Computed values

Formula & Symmetry & System & Method & Remark & Result \\
\hline
rhombohedral Mn3Sn2Se2 & R-3m, #166 & antimony atom occupying a tin lattice site (12-fold site), 1 out of 8 & AM05 & doubtful: it includes the strain energy of another functional's geometry & substitution energy E_sub 0.29 eV \\
triclinic Rh7In3 & P-1, #2 & neutral vacancy on the indium sublattice (next to 12 Rh), supercell size: 30 atoms, chemical potential limit: In-rich & GGA-PBEsol & - & formation enthalpy 3.50 eV \\